Computed values

W2Ni6Mg3Zn (space group I4mm, no. 107) was studied in DFT (r2SCAN), where its mean atomic volume equals 13.0 Å^3/atom.